Computed values

N on C's site with added H near the interface of SiO2 on 4H-SiC(11-20), 2.4 Å into the 4H-SiC from interface 1 | HSE06 (remark: one site in one model; a metastable level; the passivant doesn't stay bonded at the defect; this method missed its lab check) | trap energy E_T − E_V for the +1/0 transition, with E_V of 4H-SiC: 0.10 eV